At the r2SCAN with a full core hole level, an O atom (neighbours Zn at 1.99 Å (which has 4 O), Zn at 2.08 Å (4 O), In at 2.10 Å (5 O), In at 2.19 Å (6 O)) in reduced-density amorphous InGaZnO4 (ρ = 5.24 g cm⁻³) (undefected host, quenched structure no. 6, broadening width 1 eV, energies corrected to reproduce the experimental peak in ZnO) (remark: such values missed their lab check; a learned potential made the glass) shows an O K-edge absorption threshold (taken at a cross-section of 0.25 Mb) of 532.03 eV, an intensity-weighted mean energy of the O K-edge absorption (528–548 eV) of 538.35 eV, a 1st peak energy in O K-XANES (of 2 peaks) of 534.4 eV and an energy of the 2nd of 2 maxima in the oxygen K-edge X-ray absorption spectrum of 538.8 eV.